compound; symmetry; case; functional; remark; result
Y2RuZn2 intermetallic; I4/mmm, no. 139; -; DFT-PBEsol; -; lowest zone-centre optic mode frequency (negative when imaginary) 86.94 cm-1
InNH2; R3m; -; TASK; -; theoretical energy band gap 3.11 eV
GaGeSbSe4; R3m, no. 160; at the lattice parameters of ScGeSbSe4; r2SCAN+rVV10; -; "mean NN distance 2.660 Å; mean distance d_avg of the 6 nearest atoms from the Ga site 2.670 Å"
Heusler SnFe2Ti; -; applied [001]–[110] shear of +1.8%; WC; -; "average DOS within approximately ±0.2 eV of the Fermi level 0.258 states/eV per atom; ⟨vF⟩ 1.504 10⁵ m/s"
titanium gallium germanide (Ti2GaGe3); Amm2, no. 38; +1.6% (001) biaxial strain; DFT-r2SCAN; -; "a-axis length 3.727 Å; b 3.718 Å; c-axis length 14.05 Å; mass density 6.540 g/cm3; mean NN distance 2.638 Å; shortest Ge–neighbor distance in the first coordination shell 2.603 Å"
Nb4Se3S; P-6m2, no. 187; 5 GPa; DFT-PBEsol; without LO-TO splitting; highest optical phonon frequency at Γ 389 cm-1
Ti4N3O; Cmmm, no. 65; -; DFT-PBEsol; -; resistivity ρ at 300 K 19.6 μΩ·cm
ZrMnCo3Cu intermetallic; R3m, no. 160; -; DFT-PBEsol; -; "average DOS within approximately ±0.4 eV of the Fermi level 1.101 states/eV per atom; spin polarisation near the Fermi level -22.49 %; Hill shear modulus 83.87 GPa; Young's modulus (Voigt–Reuss–Hill average) 217.5 GPa; highest Gamma-point phonon wavenumber of the calculated cell 371.3 cm-1; maximum spin magnetic moment on a single atom 2.375 Bohr magnetons"
Ta2NbSi2C5; P3m1; -; DFT-PBEsol; -; ΔEf 0.03 eV per atom
magnesium silver boride (MgAg3B); P6_3/mmc, no. 194; at the lattice parameters of MgRh3B; DFT-PBEsol; -; average DOS within approximately ±0.2 eV of the Fermi level 0.197 states/eV per atom
Ni2Ga2Sn; P-3m1; -; DFT-PBEsol; -; ΔEf -0.31 eV per atom
Y2ScAlO6; R-3; -; DFT-r2SCAN; -; "lowest zone-centre optic mode frequency (negative when imaginary) 109.3 cm-1; mean phonon thermal conductivity κph at a temperature of 300 K 2.532 W/(m·K); 300 K lattice thermal conductivity (LTC) transverse to the c axis 2.661 W/(m·K); κph ∥ c at 300 K 2.272 W/(m·K); orientation-averaged phonon thermal conductivity at 300 K for isotopically pure material 2.532 W/(m·K)"
HgZn2S3; R3m; -; DD-PBE0; -; theoretical minimum direct band gap 1.580 eV
yttrium indium nitride (YInN2); I4_1/amd, no. 141; -; PET-OMAD-S (machine-learned potential); -; "C44 105.2 GPa; Poisson's ratio νH in the Hill approximation 0.261; isotropic aggregate VP 6.380 km/s; transverse wave speed cT in a polycrystalline solid 3.629 km/s; Debye temperature derived from elastic moduli 504.4 K"
IrAu3; Pm-3m; on the lattice of IrPd3; DFT-r2SCAN; -; theoretical energy band gap 0.00 eV
IrCu; R-3m; -; MS2; -; cell volume per atom 12.8 Å³/atom